First-principles data

When the reaction O-H* + Si(nPr)(OMe)3 → O-Si(nPr)(OMe)2* + MeOH (Si(nPr)(OMe)3 = trimethoxy(propyl)silane) on OH-terminated amorphous Ta₂O₅ (4.7 OH nm⁻²) (cell footprint 1.27 nm²) is calculated with r2SCAN+rVV10 (remark: not checked against measurements; one patch of a glass that a learned potential made; other bonds change too; the slab has a lower form), the E(adsorbed products) − E(separated reactants) is -1.92 eV, the reaction energy from the separated reactants to the separated products is -1.11 eV and the energy of desorption of the volatile product is 0.81 eV.

When a free-standing 0.8 nm thick (100) film of CuAl2 (I4/mcm) (8 atomic layers, both faces Al-terminated and cut 1.09 Å above the next Al layer, 300 K, current along [010]) is calculated with PBEsol on rescaled r2SCAN geometries (remark: not checked against measurements), the ballistic conductance per unit width for a Fermi level shift of -0.2 eV is 8.17 G₀/nm, the ballistic conductance per unit width for a Fermi level shift of -0.1 eV is 7.84 G₀/nm, the ballistic conductance per unit width for a Fermi level shift of +0.1 eV is 7.86 G₀/nm and the ballistic conductance per unit width for a Fermi level shift of +0.2 eV is 8.55 G₀/nm.

When the reaction Si-CH3 + H2 → Si-H + CH4 of one molecule with one Si-CH3 bond in amorphous hydrogenated silicon carbonitride (a-SiCN:H) containing 39 at.% hydrogen (Si₃₆N₂₂C₂₈H₅₄ model) (single typical site: bond length 1.87 Å, Si under attack with 1 H and 3 C neighbors, departing C with 3 H and 1 Si neighbors at 105°, 113° and 114° to the bond) is calculated with rev-vdW-DF2 on r2SCAN+rVV10 geometries (remark: barely checked against measurements; the glass is a bond-switching model; other bonds change too; probably about 0.2 eV too low, to judge by coupled cluster on molecules), the TS energy (relative to the isolated molecule and bare glass) is 2.70 eV and the E_act with respect to the molecule's most favorable state next to the bond is 2.84 eV.

We ran DD-RSH-CAM on the point defect Cu_Al in ordered In₀.₇₅Al₀.₂₅As (#215) (ordered phase of the alloy) (remark: this method missed its lab check) and found that its most positive stable charge state is 0.00 e.

We ran rev-vdW-DF2 on adsorbed CHCC on Al/Co-terminated CoAl(110) (remark: this method missed its lab check) and found that its formation energy w.r.t. CH₄(g) + H₂(g) is 4.39 eV.

When HfCd (#129) is calculated with PBEsol + Boltzmann transport with electron-phonon scattering (remark: the same calculation in r2SCAN missed its lab check; may not be converged; the phonons aren't converged), the a-axis phonon-limited resistivity at 295 K is 22.5 μΩ-cm, the ρph along the c axis at 295 K is 31.6 μΩ-cm, the phonon-limited resistivity 3/Tr(σ) at 295 K is 24.9 μΩ-cm and the electron mean free path λ at 295 K, from the ρλ product and the phonon-limited resistivity is 5.33 nm.

We ran r2SCAN+rVV10 on the reaction 1/2 S2(g) → S(surface) on NiAl(110) surface carrying 17.3 adsorbed sulfur atoms per nm², with no adsorbates beforehand (simulation cell with a 0.92 nm² cross-section parallel to the surface) (remark: this method missed its lab check; a rebuilt layer, which a real surface needn't reach; r2SCAN+rVV10's magnetism here may be an artefact) and found that its integral reaction energy at this coverage, averaged from zero coverage is -1.98 eV and its avg. reaction energy, initial coverage 13.0 nm⁻², final coverage as stated is -1.97 eV.

We ran HSE06 on a V_O in an m-HfO₂(010) stack with Mo(110) electrodes on both sides and 5.6 excess O/nm² (interface 2, m-HfO₂ side, 4.3 Å from the electrode's surface plane, site bonded to 4 Hf, 9.4×10¹³ /cm²) (remark: one site in one model; only metastable here; unstable Bader basins) and found that its ΔN_Bader of the electrode due to the defect (positive for electrons gained) is 0.02.

When one added water molecule (whole or as two hydroxyls) in amorphous In-Zn oxide (In:Zn = 2:1) (at a site beside a void where it rests at charge 0 as two hydroxyls, with O bonded to Zn at 2.05 Å, In at 2.16 Å, In at 2.22 Å, and O bonded to Zn at 1.93 Å, In at 2.12 Å, Fermi level at the conduction band minimum, against water vapour) is calculated with DD-PBE0 (remark: a learned potential made the glass; not checked against measurements, and a related check on crystals missed; without dispersion; one site in one model), the E^f (q = 0) is -0.98 eV.

We ran optB88-vdW//rev-vdW-DF2 on the reaction Sc(CH3CH(CH2)CH3)Cp2* → Sc(CH3C(CH2)CH3)Cp2* + H* on Al/Sc-terminated Al3Sc(111) (remark: the same calculation in rev-vdW-DF2 missed its lab check; a pose with a barely broken bond is lower) and found that its activation energy from the adsorbed reactant is 0.56 eV.

We ran RPBE//rev-vdW-DF2 on CH₃NCH on Al-terminated RuAl(100) (remark: the same calculation in rev-vdW-DF2 missed its lab check) and found that its formation energy (gas-phase references: CH₄, NH₃, H₂) is 2.56 eV.

We ran PBE0-D3(BJ) on gaseous Nb(NtBu)(NH2)3 and found that its total dipole moment is 0.72 D, its E(HOMO) is -6.55 eV, its theoretical E_gap (HOMO-LUMO) is 6.13 eV, its E_ZPVE is 527.7 kJ/mol, its absolute entropy at 298 K (standard state) is 489 J/(mol K) and its strongest infrared absorption peak, harmonic wavenumber is 1330 1/cm.

We ran rev-vdW-DF2 with HSE06 band edges on As on B's site in Al7BN8 (Cm) (an ordered alloy, with the pure elements as reservoirs) (remark: not checked against measurements) and found that its midgap formation energy is 3.11 eV and its most stable charge state with the Fermi level at midgap is 0.00 e.

When an O vacancy near the interface of amorphous SiO2 on amorphous InGaZnO4 (model 2) (0.4 Å into the amorphous SiO2 from interface 1, total charge +2, reaction: H in the O vacancy + H on a nearby anion → the vacancy + H2) is calculated with r²SCAN (remark: one path at one site in one model; the end is hardly a minimum; no saddle lies above both ends; only H's modes are counted, with one too many at the saddle; not checked against measurements), the ΔE_ZPE‡ (forward, H) is -0.173 eV, the zero-point energy of the transition state minus that of the reactant state, with deuterium is -0.123 eV, the ΔZPE‡_rev (H) is 0.006 eV, the zero-point energy correction to the reverse barrier for deuterium is 0.004 eV, the change in reaction energy due to zero-point energy, for hydrogen is -0.179 eV and the difference in zero-point energy between products and reactants, with deuterium is -0.127 eV.

We ran rev-vdW-DF2 on the band of the skeletal bend at Hf bonded to three N and O (mixed with the torsion of CH3 bonded to N; skeletal bend at N bonded to two C and Hf; one mode per cell) at the reacting site after the step O-H* + Hf(NMe2)4 → O-Hf(NMe2)3* + HNMe2 on Ge(100)-(2×1) with 0.5 ML OH and 0.5 ML H (one of each on every dimer, OH all on one side of the row) (cell covering 1.3 square nanometres) (remark: not checked against measurements; the product may have lower forms) and found that its IR band intensity per simulation cell (electric field along the surface normal) is 0.1 km/mol.

When the gas-phase reaction MoOCl4 + SiH(OSiH3)3 → MoO(Si(OSiH3)3)Cl3 + HCl (second reactant: a molecular model of a hydride; surface modeled: silica) is calculated with PW6B95-D3(BJ)//ωB97X-D3(BJ) (remark: not checked against measurements; a species has a lower, rearranged form), the enthalpy change of the reaction at 298 K is 16.7 kJ/mol.